| Compound | System | Method | Remark | Result |
|---|---|---|---|---|
| a-InGaZnO₄ (cooling rate 3 K/ps) | O atom (of those within 4 Å) whose 1s level changes most at an O vacancy (charge +2) | r2SCAN with half a core hole | such values missed their lab check; a learned potential made the glass; some sites aren't minima in HSE06; some sites include a lasting rearrangement of the glass | shift of the centroid of the O K-edge absorption (relative to the same atom without the defect, mean over the 3 sites where it's bonded to 3 In) -0.13 eV; shift of the centroid of the O K-edge absorption (relative to the same atom without the defect, mean over the 3 sites where it's bonded to 1 In, 2 Ga and 1 Zn) 0.04 eV; shift of the centroid of the O K-edge absorption (relative to the same atom without the defect, mean over the 4 sites where it's bonded to 1 In, 1 Ga and 1 Zn) -0.01 eV; shift of the centroid of the O K-edge absorption (relative to the same atom without the defect, mean over the 4 sites where it's bonded to 1 In, 1 Ga and 2 Zn) -0.27 eV |
| indium gallium oxide (amorphous, 1 In per 5 Ga) | O atom (of those within 4 Å) whose 1s level changes most at an O vacancy (charge +2) | LAK with a full core hole on r2SCAN geometries | such values missed their lab check; a learned potential made the glass; some sites aren't minima in HSE06; most sites include a lasting rearrangement of the glass | shift of the centroid of the O K-edge absorption (relative to the same atom without the defect, mean over 38 sites) -0.28 eV; shift of the centroid of the O K-edge absorption (relative to the same atom without the defect, lowest of 38 sites) -0.75 eV; shift of the centroid of the O K-edge absorption (relative to the same atom without the defect, highest of 38 sites) 0.24 eV; scatter (1σ) of the shift of the centroid of the O K-edge absorption (over 38 sites) 0.24 eV; shift of the centroid of the O K-edge absorption (relative to the same atom without the defect, mean over the 4 sites where it's bonded to 2 Ga) -0.51 eV; shift of the centroid of the O K-edge absorption (relative to the same atom without the defect, mean over the 20 sites where it's bonded to 3 Ga) -0.25 eV |
| amorphous In-Ga-Zn oxide (In:Ga:Zn = 3:2:1) | O atom (of those within 4 Å) whose 1s level changes most at an O vacancy (charge +2) | r2SCAN with half a core hole | such values missed their lab check; a learned potential made the glass; some sites aren't minima in HSE06; some sites include a lasting rearrangement of the glass | shift of the centroid of the O K-edge absorption (relative to the same atom without the defect, mean over the 3 sites where it's bonded to 3 In) -0.21 eV; shift of the centroid of the O K-edge absorption (relative to the same atom without the defect, mean over the 4 sites where it's bonded to 3 In and 1 Ga) 0.09 eV; shift of the centroid of the O K-edge absorption (relative to the same atom without the defect, mean over the 3 sites where it's bonded to 4 In) -0.01 eV; shift of the centroid of the O K-edge absorption (relative to the same atom without the defect, mean over the 3 sites where it's bonded to 1 In and 2 Ga) -0.31 eV; shift of the centroid of the O K-edge absorption (relative to the same atom without the defect, mean over the 5 sites where it's bonded to 1 In, 1 Ga and 1 Zn) -0.09 eV; shift of the centroid of the O K-edge absorption (relative to the same atom without the defect, mean over the 3 sites where it's bonded to 1 In, 1 Ga and 2 Zn) -0.29 eV |
| amorphous Ga-Zn oxide (Ga:Zn = 1:2) | O atom (of those within 4 Å) whose 1s level changes most at an O vacancy (charge +2) | r2SCAN with half a core hole | such values missed their lab check; a learned potential made the glass; most sites include a lasting rearrangement of the glass | shift of the centroid of the O K-edge absorption (relative to the same atom without the defect, mean over 31 sites) -0.09 eV; shift of the centroid of the O K-edge absorption (relative to the same atom without the defect, lowest of 31 sites) -0.73 eV; shift of the centroid of the O K-edge absorption (relative to the same atom without the defect, highest of 31 sites) 0.51 eV; scatter (1σ) of the shift of the centroid of the O K-edge absorption (over 31 sites) 0.26 eV; shift of the centroid of the O K-edge absorption (relative to the same atom without the defect, mean over the 5 sites where it's bonded to 2 Ga and 1 Zn) -0.07 eV; shift of the centroid of the O K-edge absorption (relative to the same atom without the defect, mean over the 4 sites where it's bonded to 2 Ga and 2 Zn) -0.14 eV |